DFT results

Compound & Symmetry & Case & Method & Mean radial displacement of the defect's first coordination shell (positive outward) [angstrom] & Displacement d$_{max}$ of the most displaced host atom [angstrom] \\
\hline
GeBi$_2$Te$_4$ & R-3m, No. 166 & neutral antisite Bi on the Ge sublattice, 28-atom supercell & rVV10 & 0.112 & 0.178 \\
InGa$_2$SbAs$_2$ & P3m1, No. 156 & neutral Sb vacancy, 24-atom supercell & LDA & -0.191 & 0.363 \\
Ge$_4$SSe$_2$Te & Pm, No. 6 & neutral Te vacancy, 32-atom supercell & r2SCAN+rVV10 & -0.535 & 0.612 \\
GaAl$_5$P$_6$ & Cm, No. 8 & neutral Al vacancy (site 2 of 5), 36-atom supercell & r2SCAN & 0.009 & 0.035 \\
InYAl$_2$N$_4$ & P3m1, No. 156 & neutral In vacancy, 32-atom supercell & PBE & 0.122 & 0.174 \\
In$_2$PAs & R3m, No. 160 & neutral antisite As on the In sublattice (next to 1 As and 3 P), 28-atom supercell & PBE & -0.027 & 0.065 \\
C15 TaV2 & Fd-3m & neutral Ta vacancy, 24-atom cell & r2SCAN & 0.052 & 0.081 \\
rocksalt SnAs & Fm-3m, No. 225 & neutral antisite As on the Sn sublattice, 32-atom supercell & PBEsol & -0.080 & 0.080 \\
W$_2$GeSi$_3$ & P2/m, No. 10 & neutral antisite Ge on the Si sublattice (next to 1 Ge, 4 Si and 5 W), 24-atom supercell & r2SCAN & 0.023 & 0.030 \\
Fe$_2$Pt$_3$Ni$_3$ & P-4m2, No. 115 & neutral antisite Ni on the Fe sublattice (next to 4 Ni and 8 Pt), biaxially strained by -2% in the (001) plane, cell of 32 atoms & PBEsol & 0.003 & 0.014 \\
orthorhombic BaCl2 & Pnma & neutral Cl vacancy (12-fold site), 24-atom cell & PBE & -0.073 & 0.162 \\
Li2ZnOSe & P4/mmm & neutral O vacancy, 40-atom cell & PBE & 0.047 & 0.113 \\
HfZr2TiN4 & R3m & neutral Ti vacancy, 32-atom cell & r2SCAN & 0.107 & 0.123 \\
IrCo$_3$GeSi$_3$ & R3, No. 146 & neutral Ir vacancy, 32-atom supercell & PBE & -0.097 & 0.190 \\
WN & P63/mmc & neutral N vacancy, 32-atom cell & PBEsol & -0.030 & 0.043 \\
InAlP$_2$ & P-4m2, No. 115 & neutral antisite In on the Al sublattice, 32-atom supercell & PBEsol & 0.138 & 0.138 \\
hexagonal Ni$_3$Sn & - & neutral Sn vacancy, 24-atom supercell & PBE & -0.057 & 0.066 \\
CdInGaO$_4$ & Imma, No. 74 & neutral Cd vacancy, 28-atom supercell & PBE & 0.093 & 0.158 \\
SiGe & Ama2 & neutral Ge vacancy (next to 3 Ge and 1 Si), 32-atom cell & r2SCAN & -0.265 & 0.354 \\
KPd2O3 & R-3m & neutral K vacancy, 24-atom cell & PBEsol & 0.049 & 0.063 \\
defect chalcopyrite CdAl$_2$S$_4$ & I-4, No. 82 & neutral S vacancy, 35-atom supercell & PBEsol & -0.368 & 0.810 \\
TaMoS$_2$Te$_2$ & P-6m2, No. 187 & neutral S vacancy, 24-atom supercell & PBE+D3(BJ) & 0.183 & 0.460 \\
PdCoO$_2$ delafossite & - & neutral Co vacancy, 28-atom supercell & PBE & 0.109 & 0.114 \\
InGa$_2$P$_2$Sb & P3m1, No. 156 & neutral Sb vacancy, 24-atom supercell & PBEsol & -0.311 & 0.572 \\
w-BN & - & neutral B vacancy, 36-atom supercell & PBE & 0.150 & 0.152 \\
Sc$_4$AlInN$_6$ & C2/m, No. 12 & neutral Sc vacancy (site 2 of 2), 24-atom supercell & PBE & 0.151 & 0.182 \\
MgAl$_2$S$_2$Se$_2$ & I4$_1$md, No. 109 & neutral Al vacancy, 28-atom supercell & PBEsol & 0.104 & 0.306 \\
GeSi$_2$N$_4$ & P2$_1$/m, No. 11 & neutral N vacancy (site 1 of 4), 28-atom supercell & PBEsol & -0.058 & 0.131 \\
TiAlO3 & R3c & Ti(Al)^0 defect, 40-atom cell & PBEsol & 0.153 & 0.175 \\
CsSb$_2$Se$_4$ & P-1, No. 2 & neutral Sb vacancy (5-fold site), 28-atom supercell & PBEsol & -0.204 & 1.003 \\
HfTiS2Se2 & P2/m & neutral Ti vacancy, 24-atom cell & PBE+D3(BJ) & 0.016 & 0.101 \\
SiO$_2$ & Fddd, No. 70 & neutral Si vacancy, 36-atom supercell & r2SCAN & -0.184 & 0.782 \\